Computed values

| formula | case | theory | remark | shortest bond from adsorbate Co to surface Mo [Å] |
|---|---|---|---|---|
| CoCp2 adsorbed on bare Mo(110) | non-dissociative adsorption, θ = 0.89 nm⁻² | rev-vdW-DF2 | partly dissociated, with a bond stretched by over 18% | 2.53 |